formula & symmetry & system & theory & result \\
\hline
BaNa2S2 & I4/mmm & - & PBEsol & lowest optical phonon at the zone centre (negative if imaginary) 39.18 cm⁻¹; mean electronic relative permittivity 4.887; long-wavelength refractive index (mean over directions) 2.211; birefringence (extraordinary less ordinary index) 0.025 \\
GaIn3As3Sb & R3m & - & PBEsol & lowest optical phonon at the zone centre (negative if imaginary) 33.12 cm⁻¹; mean lattice thermal conductivity at 300 K 16.02 W/(m K); lattice thermal conductivity across the c axis at 300 K 17.06 W/(m K); lattice thermal conductivity along the c axis at 300 K 13.94 W/(m K); mean lattice thermal conductivity at 300 K with a single isotope of each element 16.09 W/(m K) \\
LiPt4Cd3 & I4/mmm & at the lattice parameters of Cd3Pt4In & PET-OMAD-S (machine-learned potential) & lowest optical phonon at the zone centre (negative if imaginary) 61.09 cm⁻¹ \\
Ti4N5 & I4/m & - & MACE-MPA-0 (machine-learned potential) & lowest optical phonon at the zone centre (negative if imaginary) 116.2 cm⁻¹ \\